{"compound": "rutile NiF2", "space_group": "P42/mnm", "method": "PBEsol", "mean electron effective mass [m_e]": 2.13}
{"compound": "Hf2ZrGeO8", "space_group": "Amm2, #38", "method": "PBE", "mean electron effective mass [m_e]": 0.74}
{"compound": "Na3ClI2", "space_group": "P-3m1, #164", "method": "r2SCAN", "mean electron effective mass [m_e]": 0.35}
{"compound": "Al4Se3S", "space_group": "P3m1, #156", "method": "LDA", "mean electron effective mass [m_e]": 0.76}